We ran DFT (PBEsol) on the Nb_Ta defect (site 2 of 3) in tetragonal Ta5Rh (#123) (1 in 20) and found that its D(E) averaged from about 0.4 eV below to about 0.4 eV above E_F is 0.820 states/eV per atom.

We ran r2SCAN+rVV10 on the neutral V_Hf defect (14-fold site) in rhombohedral Hf3Rh4In (#166) (32-atom cell) and found that its D(E) averaged from about 0.4 eV below to about 0.4 eV above E_F is 0.627 states/eV per atom.

We ran r2SCAN-L on tetragonal Ti5GaSb2 (#140) and found that its D(E) averaged from about 0.4 eV below to about 0.4 eV above E_F is 0.890 states/eV per atom.

When the Ta_Nb defect (next to 4 C and 2 N) in monoclinic Ti3NbC2N2 (#6) (1 in 4) is calculated with SCAN+rVV10, the D(E) averaged from about 0.4 eV below to about 0.4 eV above E_F is 0.342 states/eV per atom.

When trigonal HfTa3C2As2 (#156) is calculated with r2SCAN+SOC, the D(E) averaged from about 0.4 eV below to about 0.4 eV above E_F is 0.255 states/eV per atom.

When tetragonal Rh4ZnGe2 (#123) is calculated with HSE06 hybrid DFT, the D(E) averaged from about 0.4 eV below to about 0.4 eV above E_F is 0.274 states/eV per atom.

When the Si_Bi defect in tetragonal InBi (#129) (12.5% Si) is calculated with HSE06 hybrid DFT, the D(E) averaged from about 0.4 eV below to about 0.4 eV above E_F is 0.406 states/eV per atom.

We ran r2SCAN-L on the neutral V_W defect (next to 1 Mo and 7 W) in rhombohedral W4Mo3 (#160) (28-atom cell) and found that its D(E) averaged from about 0.4 eV below to about 0.4 eV above E_F is 0.543 states/eV per atom.

When the Ti_Zr defect in tetragonal ZrNbRu2 (#123) (1 in 8) is calculated with r2SCAN meta-GGA, the D(E) averaged from about 0.4 eV below to about 0.4 eV above E_F is 0.929 states/eV per atom.

We ran r2SCAN meta-GGA on the Pt_Ta defect (site 3 of 3) in 4H(a)-TaSe2 (6.25% Pt) (remark: doubtful: the cells may differ in a second way, such as a distortion that only some of them made, so their differences needn't come from the stated change) and found that its D(E) averaged from about 0.4 eV below to about 0.4 eV above E_F is 0.496 states/eV per atom.

We ran r2SCAN+rVV10+SOC on the Ga_Ge defect (site 1 of 3) in orthorhombic Ge3Si3C4 (#44) (1 in 15) and found that its D(E) averaged from about 0.4 eV below to about 0.4 eV above E_F is 0.110 states/eV per atom.

We ran r2SCAN meta-GGA on the Zn_In defect in trigonal Sc3PtAu2In3 (#157) (1 in 9) and found that its D(E) averaged from about 0.4 eV below to about 0.4 eV above E_F is 0.482 states/eV per atom.

When the Si_Ag defect in rhombohedral AgInSe2 (#166) (1 in 7) is calculated with DFT-LDA, the D(E) averaged from about 0.4 eV below to about 0.4 eV above E_F is 0.228 states/eV per atom.

When Mg substituting for Ti in TiAu2 (I4/mmm) (1 in 9) is calculated with DFT (PBEsol), the D(E) averaged from about 0.4 eV below to about 0.4 eV above E_F is 0.610 states/eV per atom, the spin polarization around the Fermi energy is 8.12 %, the net μ_spin per cell is 1 μB and the largest on-site spin moment is 0.183 μB.

When the neutral V_N defect in tetragonal In3NSb2 (#119) (30-atom cell) is calculated with HSE06 hybrid DFT, the D(E) averaged from about 0.4 eV below to about 0.4 eV above E_F is 0.239 states/eV per atom.

When tetragonal RhAl5 (#140) is calculated with HSE06 hybrid DFT, the D(E) averaged from about 0.4 eV below to about 0.4 eV above E_F is 0.235 states/eV per atom.

We ran rev-vdW-DF2 on a neutral Ta-on-Al antisite in YTaAl (P4/nmm) (24-atom cell) and found that its D(E) averaged from about 0.4 eV below to about 0.4 eV above E_F is 0.951 states/eV per atom.

We ran r2SCAN meta-GGA on the neutral V_Ta defect (site 2 of 3) in trigonal Ta6CN2 (#164) (36-atom cell) and found that its D(E) averaged from about 0.4 eV below to about 0.4 eV above E_F is 0.387 states/eV per atom.

We ran DFT (PBEsol) on the neutral Co_Ru defect in orthorhombic RuCo4Ni3 (#47) (32-atom cell) and found that its D(E) averaged from about 0.4 eV below to about 0.4 eV above E_F is 1.333 states/eV per atom, its spin polarization around the Fermi energy is -36.60 %, its net μ_spin per cell is 34.47 μB and its largest on-site spin moment is 1.775 μB.

We ran DFT (PBEsol) on the C_N defect in hexagonal Sc3GeN2 (#194) (1 in 12) and found that its D(E) averaged from about 0.4 eV below to about 0.4 eV above E_F is 0.224 states/eV per atom.

When Au3SnBiSb (Cmcm) is calculated with r2SCAN+SOC, the D(E) averaged from about 0.4 eV below to about 0.4 eV above E_F is 0.409 states/eV per atom.

When the neutral V_Pd defect (site 4 of 5) in tetragonal MgPd14In (#123) (32-atom cell) is calculated with HISS, the D(E) averaged from about 0.4 eV below to about 0.4 eV above E_F is 0.626 states/eV per atom.

When the neutral In_Ta defect in cubic Ta3In (#223) (32-atom cell) is calculated with r2SCAN+SOC, the D(E) averaged from about 0.4 eV below to about 0.4 eV above E_F is 0.969 states/eV per atom.

We ran r2SCAN meta-GGA on the Ga_Si defect in orthorhombic Ti2SiGe3 (#21) (1 in 6) and found that its D(E) averaged from about 0.4 eV below to about 0.4 eV above E_F is 0.383 states/eV per atom.

We ran HSE06 hybrid DFT on the neutral V_Sr defect (next to 12 Al and 4 Sr) in trigonal Sr3CaAl8 (#156) (36-atom cell) and found that its D(E) averaged from about 0.4 eV below to about 0.4 eV above E_F is 0.417 states/eV per atom.

We ran vdW-DF-cx on the Hf_Ta defect (8-fold site) in monoclinic Ta2NbW4 (#8) (1 in 8) and found that its D(E) averaged from about 0.4 eV below to about 0.4 eV above E_F is 0.702 states/eV per atom.

We ran r2SCAN+rVV10 on trigonal Hf6PdAs2 (#157) and found that its D(E) averaged from about 0.4 eV below to about 0.4 eV above E_F is 0.547 states/eV per atom.

When Ni5PdC2 (C2) is calculated with HSE06 hybrid DFT, the D(E) averaged from about 0.4 eV below to about 0.4 eV above E_F is 0.350 states/eV per atom and the formation energy referenced to the R-3c phases of Ni3C and Pd3C is 26.86 meV per atom.

We ran SCAN+rVV10 on the Sb_Ge defect (next to 3 Ge, 2 Ni, 2 Pd and 2 Zr) in monoclinic Zr2PdNiGe4 (#6) (1 in 16) and found that its D(E) averaged from about 0.4 eV below to about 0.4 eV above E_F is 0.385 states/eV per atom.

When the neutral V_Zr defect in monoclinic ZrNbNiP (#11) (32-atom cell) is calculated with DFT (PBEsol), the D(E) averaged from about 0.4 eV below to about 0.4 eV above E_F is 0.772 states/eV per atom.

We ran optB88-vdW on Zr6ZnSb2 (P-62m) and found that its D(E) averaged from about 0.4 eV below to about 0.4 eV above E_F is 0.810 states/eV per atom.

When the Al_Zn defect (14-fold site) in monoclinic Cu4Zn8Sn (#12) (1 in 16) is calculated with DFT (PBEsol), the D(E) averaged from about 0.4 eV below to about 0.4 eV above E_F is 0.301 states/eV per atom.